DFT results

The Mn interstitial (Mn_i) in alpha-AlF3 (R-3c, #167) was studied in r2SCAN (remark: the guest may have taken a host atom's site), where its dNN(Mn–F) at q = +4 equals 1.77 angstrom, its dNN(Mn–F) at q = +3 equals 1.81 angstrom and its dNN(Mn–F) at q = -1 equals 1.97 angstrom.